MACE-MPA-0 (machine-learned potential) gives CuNiPt6 (space group I4/mmm) a C44 of 86.00 GPa, a νH of 0.362, a polycrystalline longitudinal sound velocity of 4.216 km s⁻¹, an isotropic aggregate VS of 1.960 km s⁻¹ and a Debye characteristic temperature from elastic data of 268.5 K.
WC gives trigonal AlAgS₂ (space group P3m1, #156) an E_form of -0.74 eV per atom.
PBEsol predicts that ZrMnPt2 (space group Pmmm) (+1% biaxial strain in the (001) plane) (remark: not the ground state) has a cell length a of 3.882 Å, a lattice parameter b of 4.003 Å, a unit cell dimension c of 4.012 Å, a calculated density of 14.28 g/cm³, an average distance from each atom to its closest neighbor of 2.788 Å and a minimum first-shell distance around Zr of 2.788 Å.
HSE03 gives rhombohedral WB₂ (space group R3̄m, #166) a C33 of 980.0 GPa, a C44 of 312.8 GPa, a νH of 0.186, a polycrystalline longitudinal sound velocity of 7.533 km s⁻¹, an isotropic aggregate VS of 4.679 km s⁻¹ and a Debye characteristic temperature from elastic data of 725.9 K.